Task: estimate the r2SCAN meta-GGA result for Cl at the Σ11 (113)[1-10] symmetric tilt grain boundary in fcc Rh (solute coverage 1.19 atoms/nm²) (remark: this method missed its lab check).
Answer: segregation energy from its most stable site in bulk Rh (negative if bound) (most stable site) -0.82 eV